With r2SCAN+U, we obtain for RbSrCo2O4 in I-4 a min ω_opt(Γ) over both magnetic orders of 93 cm-1 and a spin-phonon shift Δω_s-ph at q = 0 of 206 cm-1.